{"formula": "the reaction Co(CH2CHCH2)(CO)3(g) + 2 SiH4(g) → CoSi2(s) + 3/4 CH3CHCH2(g) + 3/8 C2H4(g) + 3 CO(g) + 7/2 H2(g)", "xc": "RPBE//rev-vdW-DF2", "remark": "this method missed its lab check, putting depositions too far uphill", "ΔE_rxn (electronic) [eV]": 0.47, "reaction Gibbs energy at 200 °C with all gaseous species at partial pressures of 1 bar [eV]": -2.54, "reaction Gibbs energy at 300 °C with all gaseous species at partial pressures of 1 bar [eV]": -3.12, "reaction Gibbs energy at 400 °C with all gaseous species at partial pressures of 1 bar [eV]": -3.71}
{"formula": "dissociation of adsorbed MoOI2 into adsorbed MoI2 and O on Mo(111)", "xc": "harmonic transition-state theory on rev-vdW-DF2", "remark": "this method missed its lab check on barriers", "log10 of the reverse rate coefficient in s⁻¹ per surface site at 300 °C, for unit coverages of the reacting species": 7.5}
{"formula": "clean (111) surface of iridium", "case": "C atom (in C6H5CoO; bonded to H, 2 C and Co; one of 5 alike) of the adsorbed product of the step CoCp(CO)2 → Co(C5H5)(CO)* + CO*, surface concentration Γ = 0.98 nm⁻²", "xc": "PBEsol ΔSCF on r²SCAN+rVV10 geometries", "remark": "not checked against measurements; the product may have lower forms", "core-level C 1s binding-energy shift (relative to C bonded to H, 2 C and Co in gaseous CoCp(CO)2, after adding the adsorbate-free surface's work function) [eV]": -1.11}
{"formula": "an isolated pair of neutral F and Pb atoms", "case": "lowest electronic state found, positive if the Pb end is positive", "xc": "scalar-relativistic r²SCAN", "dipole moment at a separation of 0.6 Å [D]": 2.10, "dipole moment at a separation of 0.7 Å [D]": -0.91, "dipole moment at a separation of 0.8 Å [D]": -0.83, "dipole moment at a separation of 0.9 Å [D]": -3.93, "dipole moment at a separation of 1 Å [D]": -3.62, "dipole moment at a separation of 1.1 Å [D]": -4.63}
{"formula": "diamond-cubic germanium", "sg": "Fd-3m, no. 227", "case": "S(Ge)", "xc": "r²SCAN with HSE06 band edges", "remark": "an unsure finite-size correction; spin-orbit coupling matters here, and is left out; this method missed its lab check", "(+1/0) donor level above the valence band [eV]": 0.45, "donor ionization energy (+1/0) [eV]": 0.31, "experiment": "Ge (Fd-3m): defect level below the conduction band 0.3 eV (for S, donor (+/0), substitutional)"}
{"formula": "amorphous InGaZnO4 with a low mass density of 5.24 g cm⁻³", "case": "Ga atom (bonded to 4 O; 3.25 Å from the defect) at an O vacancy (charge 0; the missing O was bonded to 2 Ga and 1 Zn; nearest metals Ga at 1.6 Å, Ga at 1.7 Å, Zn at 2.6 Å, Ga at 3.3 Å and Zn at 3.5 Å)", "xc": "HSE06 on r²SCAN geometries", "remark": "such values missed their lab check; a learned potential made the glass", "⁷¹Ga quadrupole coupling constant (C_Q) [MHz]": 12.9}
{"formula": "complex of Ga(SiH3)F2 with SiH3F resulting from gas-phase silyl group transfer between GaF3 and Si2H6", "case": "multiplicity = 1", "xc": "r²SCAN-D4//ωB97X-D3(BJ)", "remark": "not checked against measurements", "enthalpy relative to the separated reactants at 298 K [kJ mol⁻¹]": -138.2}
{"formula": "C dangling bond (backed by three C, a C on a Si site of the top layer) with added Cl near the interface of SiO2 on the polar faces of 4H-SiC (model 4)", "case": "at a depth of 1.1 Å in 4H-SiC, measured from interface 1 between its Si face (0001) and SiO2", "xc": "HISS", "remark": "one site in one model; the site was built around H, so may be tight; a lower structure may be missing; not checked against measurements", "E_bind of Cl (isolated-atom reference, positive = stable against loss of the atom), same charge 0 with and without the atom [eV]": 2.42, "energy released on capture of an isolated chlorine atom from vacuum (E_F − E_V = 0 in 4H-SiC) [eV]": 0.76, "binding energy with respect to free atomic chlorine for a mid-gap Fermi level in 4H-SiC (positive means favourable) [eV]": 2.42, "Cl removal energy referenced to the free atom at E_F = E_v + E_g of 4H-SiC (positive if bound) [eV]": 2.42}
{"formula": "a-In–Ga–Zn–O with cation ratio In:Ga:Zn = 1:2:1", "case": "In atom (with a share of the trapped electrons; neighbours O at 2.09, 2.18, 2.24, 2.33 and 2.39 Å; nearest metal Ga at 2.59 Å; 1.96 Å from the defect) at an O vacancy (charge 0; the missing O was bonded to 1 In, 1 Ga and 1 Zn; nearest metals Ga at 1.6 Å, Zn at 1.8 Å, In at 2.0 Å, Zn at 3.4 Å and Ga at 3.5 Å)", "xc": "LAK on r²SCAN geometries", "remark": "such values missed their lab check, which had only other elements; a learned potential made the glass", "C_Q(¹¹⁵In) [MHz]": -270, "quadrupolar asymmetry": 0.74}
{"formula": "t-Hf0.5Zr0.5O2:Sr (P42/nmc) with 6.25% Sr on the cation sublattice and 3.12% charge-compensating V_O on the O sublattice", "case": "polar-phase (001) in-plane lattice, ε_∥ = -2%, this phase in its lowest-energy epitaxial orientation, single quasirandom Hf15Zr15Sr2O62 supercell", "xc": "r²SCAN+rVV10", "remark": "the tetragonal cell is distorted, and is tetragonal only on average", "Sr effective coordination number": 6.9, "mean bond distance of Sr to its bonded neighbours [Å]": 2.468, "Hf effective coordination number": 6.6, "mean bond distance of Hf to its bonded neighbours [Å]": 2.120, "Zr effective coordination number": 6.7, "mean bond distance of Zr to its bonded neighbours [Å]": 2.144}
{"formula": "O-site vacancy in amorphous quaternary In–Ga–Zn–O, In:Ga:Zn = 1:1:2", "case": "n = 32 electron-trap sites, E_F = E_CBM", "xc": "r2SCAN", "remark": "a learned potential made the glass; not checked against measurements", "fraction of sites with stable charge state +2 [%]": 78, "fraction of sites with stable charge state 0 [%]": 22}
{"formula": "wurtzite GaN with Y on 8.33% of the cation sites", "case": "(0001) film at +2% biaxial strain, one quasi-random Ga44Y4N48 cell", "xc": "PBEsol", "remark": "the same calculation in r2SCAN+rVV10 missed its lab check", "basal-plane high-frequency permittivity ε_∞,11, 3 ∥ c": 6.27, "optical dielectric constant along the c-axis": 6.32}
{"formula": "amorphous Ga-Zn oxide (Ga:Zn = 1:5)", "case": "O atom (neighbours Zn at 1.96 Å (which has 4 O), Zn at 1.98 Å (4 O), Zn at 1.98 Å (4 O), Zn at 2.13 Å (4 O); 2.45 Å from the defect) with the most spin in its sphere at interstitial H (charge 0; as H on metal; nearest metals Zn at 1.7 Å, Zn at 1.7 Å, Ga at 2.9 Å, Zn at 3.0 Å and Zn at 3.1 Å)", "xc": "r2SCAN", "remark": "a learned potential made the glass; the structure isn't a minimum in HSE06; this form is never the stable one in HSE06", "¹⁷O isotropic hyperfine coupling constant [MHz]": -38.0, "smallest-magnitude principal value of the ¹⁷O hyperfine tensor [MHz]": -10.0, "principal ¹⁷O HFCC (middle in magnitude) [MHz]": -11.0, "largest-magnitude principal component of the oxygen-17 hyperfine interaction [MHz]": -93.0}
{"formula": "Pd2B", "sg": "Pnnm, no. 58", "xc": "TASK", "remark": "not checked against measurements", "ballistic-limit conductance per cross-sectional area, current crossing the (111) plane [×10¹⁵ S/m²]": 0.565, "average Sharvin conductance per unit area over all plane orientations [×10¹⁵ S/m²]": 0.634}
{"formula": "amorphous In-Ga-Zn oxide (In:Ga:Zn = 1:4:1)", "case": "Ga atom (neighbours O at 1.85, 1.86, 1.86 and 2.00 Å; nearest metal In at 3.15 Å; 2.04 Å from the defect) at an O vacancy (charge +1; the missing O was bonded to 3 Ga; nearest metals Ga at 1.8 Å, Ga at 2.0 Å, Ga at 2.2 Å, Zn at 2.9 Å and Ga at 2.9 Å)", "xc": "HSE06 on r²SCAN geometries", "remark": "a learned potential made the glass; it may ionize in a larger cell; this form is never the stable one in HSE06", "s-channel spin population in the atom's projector augmented-wave sphere [electrons]": 0.008, "atomic p spin population (PAW sphere) [electrons]": 0.004, "n_d↑ − n_d↓ in the atom's PAW sphere [electrons]": 0.001}
{"formula": "rutile phase of TiO2", "case": "strained (001) film, lattice-matched in plane to MoO2, I-4 structure", "xc": "LDA", "remark": "not checked against measurements", "strain energy relative to the unstrained cell [meV per formula unit]": 180.1, "mean in-plane stress σ_∥ (tension positive) [GPa]": 12.0, "imposed biaxial strain (positive values are tensile) [%]": 5.77}
{"formula": "surface reaction CH3NH* → CH2NH* + H* on the Si-terminated MnP-type RhSi(011) surface (axes b < a < c)", "xc": "rev-vdW-DF2", "remark": "this method missed its lab check", "activation barrier relative to the adsorbed reactant [eV]": 0.89}
{"formula": "an adatom of H on free-standing monolayer 1T-HfSe2", "xc": "r²SCAN+rVV10", "remark": "depends on the cell's size; the same atoms are lower as another defect; one charge is never the lowest in HSE06 (negative U); such values missed their lab check", "acceptor ionization energy (0/−1) [eV]": 0.86, "(0/−1) acceptor level below the conduction band [eV]": 0.09, "Fermi-level position of the 0/-1 charge-state transition, with the vacuum level as zero [eV]": -5.04}
{"formula": "gas-phase reaction CH3C(O)OH + cyclo[NHSiH2NHSiH2] → CH3C(O)OSiH2NHSiH2NH2", "case": "second reactant: a molecular model of a silazane ring of two Si; surface modeled: silicon nitride", "xc": "ωB97X-D3(BJ)", "remark": "a structure keeps a stray imaginary mode", "Si–N bond length (reacting bond, second reactant) [Å]": 1.73, "second-reactant Mayer bond order for the Si–N bond that undergoes reaction": 1.05, "Hirshfeld partial charge on Si at the reaction site of the second reactant [e]": 0.42}
{"formula": "a-Al2O3 with an OH site density of 7.2 sites/nm²", "case": "reaction C2H3O2* + H2O → AcOH + OH* at a full inhibitor layer of acetic acid (bound by AcOH + OH* → C2H3O2* + H2O; 5.4 per nm²), 1.11 nm² surface unit cell, gas-phase pressure of 10 Pa", "xc": "transition-state theory on r²SCAN+rVV10", "remark": "this method missed its lab check on layers' densities and losses; a higher saddle may lie on the way; one patch of a glass that a learned potential made; the loss may only thin the layer; the slab has a lower form; the top comes before the co-reactant splits; with estimated vibrations", "log10 of the net rate per site in s⁻¹ at 150 °C, ignoring competing reactions": -7.2, "log10 of the net rate per site in s⁻¹ at 250 °C, ignoring competing reactions": -4.6, "log10 of the net rate per site in s⁻¹ at 350 °C, ignoring competing reactions": -3.3, "log10 of the net rate per site in s⁻¹ at 450 °C, ignoring competing reactions": -2.7}
{"formula": "gas-phase dissociative ionization e⁻ + GaF3(SMe2) → GaF3⁺ + Me2S + 2 e⁻", "xc": "ωB97M-V//ωB97X-D3(BJ)", "remark": "not checked against measurements", "0 K thermochemical limit for the reaction [eV]": 15.14}
{"formula": "freestanding (010)-oriented antipolar Pbca HfO2 thin film with a thickness of 4 cation layers", "case": "indices based on a 10.0 × 5.2 × 5.0 Å unit cell, bare surfaces", "xc": "HSE06 on r²SCAN+rVV10 geometries", "remark": "not checked against measurements; it may have no barrier to the lower form; only metastable; the k-mesh can miss a band edge", "mean IE of the two faces [eV]": 9.09, "electron affinity averaged over both surfaces [eV]": 3.90, "calculated bandgap (counting any surface states) [eV]": 5.19}
{"formula": "LiPd2Tl", "sg": "I4/mmm, no. 139", "case": "crystal structure from r2SCAN", "xc": "r2SCAN", "ballistic-limit conductance per cross-sectional area, current crossing the (001) plane [×10¹⁵ S/m²]": 0.836, "ballistic-limit conductance per cross-sectional area, current crossing the (100) plane [×10¹⁵ S/m²]": 0.456, "ballistic-limit conductance per cross-sectional area, current crossing the (110) plane [×10¹⁵ S/m²]": 0.523, "ballistic-limit conductance per cross-sectional area, current crossing the (101) plane [×10¹⁵ S/m²]": 0.578, "ballistic-limit conductance per cross-sectional area, current crossing the (111) plane [×10¹⁵ S/m²]": 0.552}
{"formula": "bare RuAl(110) surface", "case": "surface Ru atom (bonded to 6 Al and 4 Ru, and to Si of the adsorbate; level with the adsorbate-free surface's top heavy atom) beside reacted SiI4 (split into ISi (on Ru) and 3 × I (on Ru)), surface concentration Γ = 1.00 nm⁻²", "xc": "r²SCAN on r²SCAN+rVV10 geometries", "remark": "other products may be lower", "initial-state Bader charge of Ru (no core hole) [e]": -2.17, "Bader charge on core-ionised Ru, counting the hole's positive charge [e]": -1.98}
{"formula": "L21 Ni2NbGa", "case": "crystal structure from r2SCAN", "xc": "LAK", "remark": "the lattice has imaginary phonons at 295 K in one or more functionals", "average Fermi velocity [×10⁵ m/s]": 3.96}
{"formula": "elementary step TaBr3* + * → TaBr2* + Br* on TaSi2(10-12) with Si termination", "xc": "rev-vdW-DF2", "remark": "this method missed its lab check; the surface itself rearranges", "activation barrier relative to the adsorbed reactant [eV]": 0.27}
{"formula": "calcium fluoride", "sg": "Fm-3m, no. 225", "case": "cubic fluorite phase, [111] tensile loading, zero lateral and shear stresses", "xc": "r2SCAN", "tensile modulus at low strain [GPa]": 93}
{"formula": "a 3-atom Pd cluster on bare NiSi(010), in the setting Pnma, whose b is the shortest axis", "case": "lowest form found, including any reaction with the surface", "xc": "RPBE", "remark": "the same calculation in r2SCAN+rVV10 missed its lab check; may include a change of the surface itself; it reacts with the surface, and a lower structure may well be missing; the thin slab distorts; the surface is metastable, as it has a lower form", "average adatom–adatom binding energy per atom of the cluster, isolated-adatom reference (positive = attractive) [eV]": 0.09, "per-atom atomization energy of the supported cluster, to free atoms and the bare surface [eV]": 4.12}
{"formula": "oxygen-deficient tetragonal Hf0.5Zr0.5O2 (P42/nmc), 3.12% of O sites vacant with no charge compensation", "case": "polar-phase (111) in-plane lattice, ε_∥ = +2%, this phase in its lowest-energy epitaxial orientation, single quasirandom Hf16Zr16O62 supercell", "xc": "r²SCAN+rVV10", "remark": "this method missed its lab check; the tetragonal cell is distorted, and is tetragonal only on average", "average clamped static dielectric constant": 35.3, "clamped out-of-plane static dielectric constant, with the fourfold axis tilted about 55° from the normal": 35.6, "lowest principal static κ at fixed strain": 18.9, "intermediate principal low-frequency dielectric constant at constant strain, ionic plus electronic": 41.0, "maximum principal value of the clamped static dielectric tensor (constant strain)": 46.0}
{"formula": "Ca-substituted wurtzite ZnO (8.33% cation-site substitution)", "case": "film orientation (0001), +3% biaxial strain, single quasi-random Zn44Ca4O48 supercell, mono-domain", "xc": "r²SCAN+rVV10", "remark": "not checked against measurements", "piezoelectric tensor component e33 [C m⁻²]": 2.00, "piezoelectric tensor component e31 [C m⁻²]": -0.43, "piezoelectric tensor component e15 [C m⁻²]": -0.36, "piezoelectric stress constant e31,f of a clamped thin film [C m⁻²]": -1.90}
{"formula": "zinc-blende SiGe", "case": "B(Ge)–H(i), an ordered alloy, charge 0, C3v symmetry, atom: the defect's H, with 1 B and 1 Si as neighbours", "xc": "r2SCAN", "B-H-Si angle [degrees]": 180}
{"formula": "aqueous cleavage of the Si-O bond of SiF3-OGe(OH)3 (a cluster model of SiGe's oxide) by water (helped by H3PO4)", "case": "extra explicit waters: 3, etchant: 1 M, mechanism: associative", "xc": "LC-ωPBE-D3(BJ)/SMD//B3LYP-D4", "remark": "this method missed its lab check", "Gibbs free energy change for forming the third intermediate (adduct) from the isolated reactants at 25 °C [kJ mol⁻¹]": 24.1, "Gibbs free energy of the fourth transition state (H transfer) relative to the separated reactants at 25 °C [kJ mol⁻¹]": 29.2, "relative Gibbs energy of intermediate 4 (adduct, 25 °C, separated reactants taken as zero) [kJ mol⁻¹]": 17.5, "Gibbs energy change from the separated reactants to the fifth intermediate (adduct) at 25 °C [kJ mol⁻¹]": 30.9, "ΔG of the product complex vs. separated reactants (25 °C) [kJ mol⁻¹]": 35.2}